Q: What does r²SCAN give for Cl substituting for Si at the coincidence interface of Si-terminated NiSi2(111) with Ti-terminated TiN(111) (energetically preferred site, 0.88 nm² of interface per solute atom, 7:12 surface cells matched at 10.9°, mismatch strain of -2.8% and -2.8% taken up by TiN) (remark: an idealized interface, with no sites tried inside the TiN)?
A: The d_min(Cl-Ni) at the Cl solute is 2.27 Å, the d_min(Cl-Ti) at the Cl solute is 2.27 Å, the d_min(Cl-Si) at the Cl solute is 2.67 Å, the d_min(Cl-N) at the Cl solute is 3.09 Å, the q_Bader of the Cl solute is -0.87 e and the local magnetic moment of the Cl solute from Hirshfeld analysis is 0.00 Bohr magnetons.